First-principles data

Formula  Symmetry  System  Theory  Remark  Result
orthorhombic AgCa  Cmcm  (110) top surface, current in that plane and perpendicular to [001], single crystal with fully diffuse surfaces  r2SCAN + a Boltzmann size-effect model  not checked against measurements; its bulk resistivity comes from a calculation that missed its lab check  resistivity at 295 K for a film thickness of 5 nm 27.4 μΩ-cm; resistivity at 295 K for a film thickness of 10 nm 20.7 μΩ-cm; resistivity at 295 K for a film thickness of 20 nm 17.1 μΩ-cm
ZrNi2Si2  I4/mmm  (101) top surface, current along [010], single crystal with fully diffuse surfaces  r2SCAN + a Boltzmann size-effect model  not checked against measurements; its bulk resistivity comes from a calculation that missed its lab check  resistivity at 295 K for a film thickness of 5 nm 30.3 μΩ-cm; resistivity at 295 K for a film thickness of 10 nm 22.7 μΩ-cm; resistivity at 295 K for a film thickness of 20 nm 19.0 μΩ-cm
hexagonal GaAu2Mg  P63/mmc  (10-10) top surface, current in that plane and perpendicular to [-12-10], single crystal with fully diffuse surfaces  r2SCAN + a Boltzmann size-effect model  not checked against measurements; its bulk resistivity comes from a calculation that missed its lab check  resistivity at 295 K for a film thickness of 5 nm 42.7 μΩ-cm; resistivity at 295 K for a film thickness of 10 nm 32.4 μΩ-cm; resistivity at 295 K for a film thickness of 20 nm 26.2 μΩ-cm
tetragonal InRuSc2  P4/mmm  (110) top surface, current along [1-10], single crystal with fully diffuse surfaces  r2SCAN + a Boltzmann size-effect model  not checked against measurements; its bulk resistivity comes from a calculation that missed its lab check  resistivity at 295 K for a film thickness of 5 nm 53.8 μΩ-cm; resistivity at 295 K for a film thickness of 10 nm 36.3 μΩ-cm; resistivity at 295 K for a film thickness of 20 nm 26.8 μΩ-cm
β1-AlCu3  -  (111) top surface, current along [10-1], single crystal with fully diffuse surfaces  r2SCAN + a Boltzmann size-effect model  not checked against measurements; its bulk resistivity comes from a calculation that missed its lab check; the phonons aren't converged; the lattice has imaginary phonons at 295 K in one or more functionals  resistivity at 295 K for a film thickness of 5 nm 12.2 μΩ-cm; resistivity at 295 K for a film thickness of 10 nm 8.30 μΩ-cm; resistivity at 295 K for a film thickness of 20 nm 6.20 μΩ-cm
CdCu2 Laves phase  P63/mmc  (10-11) top surface, current along [-12-10], single crystal with fully diffuse surfaces  r2SCAN + a Boltzmann size-effect model  not checked against measurements; its bulk resistivity comes from a calculation that missed its lab check  resistivity at 295 K for a film thickness of 5 nm 12.6 μΩ-cm; resistivity at 295 K for a film thickness of 10 nm 9.79 μΩ-cm; resistivity at 295 K for a film thickness of 20 nm 8.15 μΩ-cm
AlB2-type MgB2  P6/mmm  (10-11) top surface, current along [-12-10], single crystal with fully diffuse surfaces  r2SCAN + a Boltzmann size-effect model  not checked against measurements; its bulk resistivity comes from a calculation that missed its lab check  resistivity at 295 K for a film thickness of 5 nm 15.3 μΩ-cm; resistivity at 295 K for a film thickness of 10 nm 11.3 μΩ-cm; resistivity at 295 K for a film thickness of 20 nm 8.89 μΩ-cm
β-tungsten monoboride  -  (001) top surface, current along [100], single crystal with fully diffuse surfaces  r2SCAN + a Boltzmann size-effect model  not checked against measurements; its bulk resistivity comes from a calculation that missed its lab check  resistivity at 295 K for a film thickness of 5 nm 29.4 μΩ-cm; resistivity at 295 K for a film thickness of 10 nm 22.9 μΩ-cm; resistivity at 295 K for a film thickness of 20 nm 19.6 μΩ-cm
gamma-titanium aluminide  -  (111) top surface, current in that plane and perpendicular to [1-10], single crystal with fully diffuse surfaces  r2SCAN + a Boltzmann size-effect model  not checked against measurements; its bulk resistivity comes from a calculation that missed its lab check  resistivity at 295 K for a film thickness of 5 nm 35.2 μΩ-cm; resistivity at 295 K for a film thickness of 10 nm 28.6 μΩ-cm; resistivity at 295 K for a film thickness of 20 nm 25.1 μΩ-cm
tetragonal InMg  P4/mmm  (101) top surface, current in that plane and perpendicular to [010], single crystal with fully diffuse surfaces  r2SCAN + a Boltzmann size-effect model  not checked against measurements; its bulk resistivity comes from a calculation that missed its lab check  resistivity at 295 K for a film thickness of 5 nm 13.5 μΩ-cm; resistivity at 295 K for a film thickness of 10 nm 9.91 μΩ-cm; resistivity at 295 K for a film thickness of 20 nm 7.88 μΩ-cm
C54-titanium disilicide  -  (111) top surface, current in that plane and perpendicular to [1-10], single crystal with fully diffuse surfaces, with a the shortest axis and c the longest  r2SCAN + a Boltzmann size-effect model  not checked against measurements; its bulk resistivity comes from a calculation that missed its lab check  resistivity at 295 K for a film thickness of 5 nm 24.1 μΩ-cm; resistivity at 295 K for a film thickness of 10 nm 18.2 μΩ-cm; resistivity at 295 K for a film thickness of 20 nm 14.8 μΩ-cm
B2 PdSc  -  (001) top surface, current in that plane and perpendicular to [100], single crystal with fully diffuse surfaces  r2SCAN + a Boltzmann size-effect model  not checked against measurements; its bulk resistivity comes from a calculation that missed its lab check  resistivity at 295 K for a film thickness of 5 nm 14.6 μΩ-cm; resistivity at 295 K for a film thickness of 10 nm 12.6 μΩ-cm; resistivity at 295 K for a film thickness of 20 nm 11.4 μΩ-cm
orthorhombic Ni4YSi  Cmmm  (101) top surface, current along [10-1], single crystal with fully diffuse surfaces, with the a axis shorter than b  r2SCAN + a Boltzmann size-effect model  not checked against measurements; its bulk resistivity comes from a calculation that missed its lab check  resistivity at 295 K for a film thickness of 5 nm 30.6 μΩ-cm; resistivity at 295 K for a film thickness of 10 nm 23.9 μΩ-cm; resistivity at 295 K for a film thickness of 20 nm 20.5 μΩ-cm
θ-tantalum nitride  P-6m2  (10-11) top surface, current in that plane and perpendicular to [-12-10], single crystal with fully diffuse surfaces  r2SCAN + a Boltzmann size-effect model  not checked against measurements; its bulk resistivity comes from a calculation that missed its lab check  resistivity at 295 K for a film thickness of 5 nm 300 μΩ-cm; resistivity at 295 K for a film thickness of 10 nm 188 μΩ-cm; resistivity at 295 K for a film thickness of 20 nm 123 μΩ-cm
W5Si3  I4/mcm  averaged over orientations, single crystal with fully diffuse surfaces  PBEsol + a Boltzmann size-effect model  not checked against measurements; its bulk resistivity comes from a calculation that missed its lab check  resistivity at 295 K for a film thickness of 5 nm 64.8 μΩ-cm; resistivity at 295 K for a film thickness of 10 nm 56.9 μΩ-cm; resistivity at 295 K for a film thickness of 20 nm 53.1 μΩ-cm; resistivity at 295 K for a film thickness of 50 nm 51.0 μΩ-cm
9R Li  R-3m  (10-10) top surface, current in that plane and perpendicular to [-12-10], single crystal with fully diffuse surfaces  r2SCAN + a Boltzmann size-effect model  -  resistivity at 295 K for a film thickness of 5 nm 19.5 μΩ-cm; resistivity at 295 K for a film thickness of 10 nm 14.3 μΩ-cm; resistivity at 295 K for a film thickness of 20 nm 11.4 μΩ-cm